gas-phase addition MoO2(acac)2 + Si2H6 → MoO(SiH3O)(SiH3)(acac)2, acac: acetylacetonate by ωB97M-V//ωB97X-D3(BJ) (remark: not checked against measurements; a species has a lower, rearranged form) => reaction enthalpy at 298 K -59.0 kJ/mol, Gibbs energy of reaction at 100 °C and 1 bar 9.0 kJ/mol, Gibbs energy of reaction at 200 °C and 1 bar 28.1 kJ/mol, Gibbs energy of reaction at 300 °C and 1 bar 47.3 kJ/mol, Gibbs energy of reaction at 400 °C and 1 bar 66.4 kJ/mol
α-quartz SiO2 in P3221, F on O's site next to Zr on Si's site, in its lowest form at each charge by DFT-HSE06 (remark: not checked against measurements) => lowest principal value of the elastic dipole (positive if it expands the crystal) (charge -1, Fermi level at the valence band top) 1.7 eV, middle principal value of the elastic dipole (positive if it expands the crystal) (charge -1, Fermi level at the valence band top) 4.8 eV, highest principal value of the elastic dipole (positive if it expands the crystal) (charge -1, Fermi level at the valence band top) 12.9 eV
thermal ALD of Ni on Ni(111) from Ni(dmap)2, then O3, doses: 10 Pa for 2 s then 100 Pa for 10 s, with 5 s purges, dmap: 1-dimethylamino-2-propoxide by a mean-field microkinetic model on rev-vdW-DF2 (worse than guessing on published processes) (remark: this model missed its lab check; the growth of metal is probably false, as such processes give oxides; may miss an oxide, with no Hubbard U; the model has no sink for the precursor's carbon, so any that stays limits growth; saturation is unsure, as dense layers rebuild the surface; rests on which adsorbates are assumed to crowd each other; the precursor may go on decomposing, so the real window may end far lower; the film may be impure) => lowest temperature of the ALD window (scanned from 50 to 400 °C) 250 °C
C in-diffusion at Al-terminated Al3Ti(110), 1.4 C/nm², most stable surface site → most stable subsurface site within the top 2.15 Å by RPBE on rescaled rev-vdW-DF2 geometries (remark: not checked against measurements) => overall barrier (without zero-point energy) 0.53 eV
Ru(chd)(CO)3 adsorbed on Ru(10-15) precovered with 11.8 H per nm², 1.69 nm² cell, chd: 1,3-cyclohexadiene by rev-vdW-DF2 (remark: this method missed its lab check on clean surfaces; an adsorbed state may be short-lived; it may split as it lands; it binds differently on the clean surface) => change in adsorption energy from the clean surface (positive if weaker) 1.99 eV
an O vacancy with added N near the interface of amorphous HfO2 on amorphous SiO2, 5.5 Å into the amorphous HfO2 from interface 1 by HISS (remark: one site in one model; a metastable level in HSE06; the same calculation in HSE06 missed its lab check) => transition level above valence band of amorphous HfO2 (+1/0) 2.34 eV
Be-Zr codoped zincblende AlN with 12.5% and 12.5% of the cations replaced, respectively, zero external stress, random alloy modelled by one Al36Be6Zr6N48 SQS by DFT-PBEsol (remark: not checked against measurements) => lattice constant a 4.407 Å
bilayer of a-Al2O3 on top of a-InGaZnO4, Ga atom (bonded to 3 O at 1.79 to 1.83 Å and 1 F at 1.93 Å; bonded to the added F; 0.6 Å into the amorphous InGaZnO4 from the interface) at an O vacancy with added 2 F (charge 0; 2.4 Å into the amorphous Al2O3 from the interface) in a stack by r2SCAN ΔSCF on HSE06 geometries (remark: atoms' shifts narrowly missed their lab check; one small model of the interface) => core-level Ga 2p binding-energy shift (relative to the mean line inside the amorphous InGaZnO4 without the defect) 0.30 eV
amorphous In-Ga-Zn oxide (In:Ga:Zn = 2:1:3), O atom (bonded to 1 Ga and 3 Zn at 1.95 to 2.09 Å), defect-free, quenched sample 7 by LAK on r2SCAN geometries (remark: such values missed their lab check; a learned potential made the glass) => quadrupole coupling C_Q of ¹⁷O 3.20 MHz
an O vacancy with added N near the interface of amorphous ZrO2 on amorphous SiO2, 1.2 Å into the amorphous ZrO2 from interface 1 by TASK (remark: one site in one model; the defect moves or rebonds away from this site; includes a wider rearrangement of the stack; an unsure charge correction; the same calculation in HSE06 missed its lab check) => transition level above valence band of amorphous ZrO2 (+5/+4) 1.45 eV, transition level above valence band of amorphous ZrO2 (+4/-1) 1.80 eV
bare HfO2(-111) slab of the monoclinic polymorph, reaction SiCl3* → SiCl2* + Cl* (further dissociation; following Si2Cl6 → SiCl3* + SiCl3*; the grafted Si is bonded to one O of the surface; SiCl3 = trichlorosilyl), A = 1.31 nm² per surface cell by transition-state theory on rev-vdW-DF2//r2SCAN+rVV10 (remark: not checked against measurements) => log10 of the rate constant of crossing the barrier in s⁻¹ (100 °C) 1.2, log10 of the rate constant of crossing the barrier in s⁻¹ (200 °C) 3.5, log10 of the rate constant of crossing the barrier in s⁻¹ (300 °C) 5.0, log10 of the rate constant of crossing the barrier in s⁻¹ (400 °C) 6.0
β-gallium oxide, iron–germanium defect pair (FeGa–GeGa), charge +1, spin 5/2, on the Ga site with 4 O at a mean 1.84 Å and the Ga site with 6 O at a mean 2.00 Å, about C1 symmetry, nucleus: O with 3 Ga at 1.85 to 2.09 Å and 1 Fe at 2.10 Å, 2.1 Å from the atom with the most spin by r2SCAN on HSE06 geometries (remark: in a test radical the isotropic part was over 25% off the all-electron value) => isotropic ¹⁷O hyperfine coupling a -11.1 MHz, axial ¹⁷O hyperfine coupling b (A∥ = a + 2b) -2.76 MHz
a-In–Ga–Zn–O with cation ratio In:Ga:Zn = 3:2:1, Ga atom (bonded to 4 O; 3.76 Å from the defect) at an O vacancy (charge 0; the missing O was bonded to 1 In and 2 Ga; nearest metals Ga at 1.5 Å, Ga at 1.7 Å, In at 2.7 Å, Ga at 3.3 Å and Zn at 3.6 Å) by HSE06 on r2SCAN geometries (remark: such values missed their lab check; a learned potential made the glass) => quadrupole coupling C_Q of ⁷¹Ga 18.6 MHz
a regular Si-Si bond with added H and F near the interface of Si4O5N2 on Si(001), 1.0 Å into the Si from interface 1 by HISS (remark: one site in one model; shallow levels aren't counted) => stable charge with the Fermi level at the VBM of Si 2 e, stable charge with the Fermi level at the CBM of Si 0.00 e
CH3CH2I(ads) → C2H5(ads) + I(ads) on Rh(111) at an I precoverage of 5.0 nm⁻², in-plane cell area 1.01 nm² by optB88-vdW//rev-vdW-DF2 (remark: the same calculation in rev-vdW-DF2 missed its lab check on clean surfaces' barriers) => activation barrier from the adsorbed reactant 0.70 eV, reverse activation barrier from the separately adsorbed products 1.04 eV, energy of the transition state less that on the clean surface, both relative to the gas 1.00 eV
m-zirconia, yttrium–vacancy defect pair (YZr–VO), charge -1, on the O site with 3 Zr at 2.05 to 2.16 Å, atom: O with 2 Zr at 2.00 to 2.11 Å and 1 Y at 2.16 Å, 2.2 Å from the defect by PBEsol ΔSCF on r2SCAN geometries (remark: such values missed their lab check) => core-level O 1s binding-energy shift (relative to the same site in the perfect crystal) -0.36 eV, core-level O 1s binding-energy shift (relative to the mean over O's sites in the perfect crystal) -0.58 eV
low-density non-crystalline InGaZnO4 (mass density 5.24 g/cm³), O atom (neighbours Ga at 1.82 Å (which has 4 O), Zn at 1.98 Å (5 O), In at 2.08 Å (5 O)), defect-free, melt-quenched sample 7, broadened by 1 eV, energy scale aligned to the experimental peak of ZnO by LAK with a full core hole on r2SCAN geometries (remark: not checked against measurements; a learned potential made the glass) => peak cross-section of the O K-edge absorption (1st of 3 peaks) 0.80 Mb, peak cross-section of the O K-edge absorption (2nd of 3 peaks) 0.82 Mb, peak cross-section of the O K-edge absorption (3rd of 3 peaks) 0.53 Mb
bare rutile-phase SnO2(110) slab, reaction Sn* + 4 Htfac(g) → Sn vacancy holding 4 H + Sn(tfac)4(g) (tfac = trifluoroacetylacetonate) at a top Sn atom (originally bonded to 5 O), surface area of 1.29 nm² per cell by RPBE//r2SCAN+rVV10 (remark: r2SCAN+rVV10 missed its lab check on which materials etch; sensitive to the slab's thickness) => overall reaction energy per atom removed 0.21 eV
hydrated F⁻ and NH4⁺ cleaving the Ge-Ge bond of GeH(GeH3)(OH)-GeH3, a cluster model of Ge, direct mechanism with no adduct intermediate, 3 additional explicit waters, preformed etchant complex at 1 mol/L by LC-ωPBE-D3(BJ)/SMD//B3LYP-D4 (remark: this method missed its lab check) => Gibbs energy of the reactant complex relative to the separated reactants (25 °C) 20.6 kJ/mol, Gibbs energy of the first transition state relative to the separated reactants (Ge-F forms and Ge-Ge breaks, 25 °C) 126.8 kJ/mol, Gibbs energy of the first intermediate relative to the separated reactants (with the bond broken and a new group on the center, 25 °C) 129.5 kJ/mol, Gibbs energy of the second intermediate relative to the separated reactants (with the bond broken and a new group on the center, 25 °C) 134.1 kJ/mol, Gibbs energy of the third transition state relative to the separated reactants (H transfer, 25 °C) 135.7 kJ/mol, Gibbs energy of the product complex relative to the separated reactants (25 °C) 37.4 kJ/mol
otherwise H-covered Si(110), reaction Ga(CH3)2* + H* → GaCH3* + CH4(g) (elimination from an adsorbed fragment; the group's CH3 leaves with the other site's H) at two bonded surface atoms (Ge-Ga(CH3)2 and Ge-H), 1.25 nm² cell by HSE06-D3(BJ)//r2SCAN+rVV10 (remark: its k-points omit Γ, so the gap may be too wide) => theoretical gap of the thin slab with its surface states (before the step) 2.46 eV, highest occupied level of the slab (before the step, relative to vacuum) -5.29 eV, lowest unoccupied level of the slab (before the step, relative to vacuum) -2.83 eV, theoretical gap of the thin slab with its surface states (at the transition state) 2.30 eV, theoretical gap of the thin slab with its surface states (after the step, with any gaseous product gone) 2.10 eV, highest occupied level of the slab (after the step, with any gaseous product gone, relative to vacuum) -4.82 eV
HfZrO4 in Pc, vacancy of O next to interstitial H, on the O site with 2 Hf + 2 Zr neighbours at a mean 2.19 Å, net spin 0 μB at charge -1 and 1 μB at charge -2, in a metastable form at charge -2 by DFT-HSE06 (remark: the host also self-traps holes; such energies were too low in their lab check) => vertical emission energy if radiative (hole capture at charge -2) 4.48 eV
W/o-Hf0.5Zr0.5O2/W stack in short circuit ((001)-oriented Pca2_1 film, (110)-oriented metal), 8 cation planes thick, ordered alloy, bcc W strained to fit the film, abrupt single-domain model, polarization counted from cubic fluorite, with Ti in place of all the outermost cations at its top interface, at the bottom electrode by PBEsol with a finer k-mesh on r2SCAN+rVV10 geometries (remark: the same calculation in r2SCAN+rVV10 missed its lab check; includes any change in the interface's bonding) => change in the electron barrier on polarization switching (pointing away from the electrode minus toward it) -0.44 eV
polar orthorhombic (Pca21) Hf0.5Zr0.5O2 with Sc on 12.5% of the cation sites and compensating vacancies on 3.12% of the O sites, (111) film at -2% biaxial strain, one quasi-random Hf14Zr14Sc4O62 cell, uniform polarization reversal through the tetragonal structure by DFT-r2SCAN (remark: the same calculation in r2SCAN+rVV10 missed its lab check; the polar phase is strongly distorted; real films switch at far lower fields) => intrinsic coercive field from the path's steepest slope (forward) 4.2 MV/cm, intrinsic coercive field from the path's steepest slope (backward) 3.5 MV/cm
aqueous conversion of [MoO2(C6H4O2)(C6H5O2)(H2O)]⁻ (distorted octahedral, singlet, ligand bound by 3 phenolic O, protonated at phenolic O) to [MoO2(C6H4O2)(C6H5O2)]⁻ (trigonal bipyramidal, singlet, ligand bound by 3 phenolic O, protonated at phenolic O), balanced by liquid water; ligand, in any protonation state: catecholate by LC-ωPBE-D3(BJ)/SMD//B3LYP-D4 with no outer waters (remark: not checked against measurements) => standard Gibbs energy change at 25 °C -6.8 kJ/mol
Al7BN8 in Cm, monoclinic, niobium substituting for boron (NbB), ordered alloy by DD-RSH-CAM (remark: less sure for a partly filled d or f shell; a charge may not be stable; the carriers may be the host's own) => transition level above valence band (-1/-2) 5.78 eV, transition level below conduction band (-1/-2) 0.11 eV, transition level above valence band (-2/-3) 5.82 eV, transition level below conduction band (-2/-3) 0.07 eV
amorphous gallium-zinc oxide (1:1 Ga:Zn), O atom (bonded to 1 Ga and 2 Zn; 2.97 Å from the defect) at interstitial H (charge -1; as H on metal; nearest metals Zn at 1.7 Å, Zn at 1.7 Å, Ga at 2.6 Å, Ga at 3.0 Å and Zn at 3.4 Å) by DFT-r2SCAN (remark: such values missed their lab check; a learned potential made the glass; the structure isn't a minimum in HSE06; usually not the lowest form at this charge) => quadrupole coupling C_Q of ¹⁷O 5.34 MHz, field-gradient asymmetry η 0.51
diamond cubic Si in Fd-3m, Pt on Si's site next to S on Si's site, net spin 1 μB at charge +1 and 2 μB at charge 0 by DFT-r2SCAN (remark: the spin is unsure; such energies were too low in their lab check) => vertical emission energy if radiative (electron capture at charge +1) 0.19 eV, vertical photoionization energy (hole release from charge +1) 0.58 eV
HfN(100) slab, initially bare, with F surface coverage of 1.2 atoms per square nanometre, surface area of 0.81 nm² per cell by r2SCAN+rVV10 => number of broken back bonds in the cell 0
4H-SiC in P63mc, B on Si's site next to Mg on Si's site, on the quasi-cubic site of Si and the quasi-cubic site of Si, net spin 3 μB at charge 0 and 2 μB at charge -1, in a metastable form at charge -1 by HISS (remark: the spin is unsure) => mass-weighted displacement ΔQ between the charge states (0/-1) 0.86 amu^½ Å, largest displacement of an atom between the charge states (0/-1) 0.07 Å
AgCl(100), reaction AgBr* → Ag vacancy + AgBr(g) at a top Ag atom (originally bonded to 4 Cl), surface area of 1.81 nm² per cell by RPBE//r2SCAN+rVV10 (remark: not checked against measurements; the whole slab distorted, so it may not be the real surface) => desorption energy of the etch product 0.80 eV
aqueous cleavage of the Si-O bond of Si(OH)3-OC(O)CH3 (a cluster model of deposited SiO2) by F⁻, associative attack at 1 molar etchant, with 3 more water molecules included explicitly by LC-ωPBE-D3(BJ)/SMD//B3LYP-D4 (remark: this method missed its lab check) => Gibbs energy barrier at 25 °C (largest rise from the reactants or any minimum reached first) 35.7 kJ/mol, log10 of the Eyring rate per bond in s⁻¹ (25 °C, 1 mol/L of etchant) 6.5
model 3 of the SiO2/Si(001) interface, O atom (bonded to 2 Si at 1.62 to 1.64 Å with an angle of 146°; 4.3 Å from the defect's centre; 0.5 Å into the amorphous SiO2 from the interface) at a Si vacancy with added 2 H (charge -1; spin moment 1 μB; 3.4 Å into the Si from the interface) in a stack by PBEsol ΔSCF on HSE06 geometries (remark: atoms' shifts narrowly missed their lab check; one small model of the interface) => initial-state part of the O 1s shift (relative to the mean line inside the amorphous SiO2 without the defect) -0.23 eV, final-state (screening) part of the O 1s shift (relative to the mean line inside the amorphous SiO2 without the defect) -0.90 eV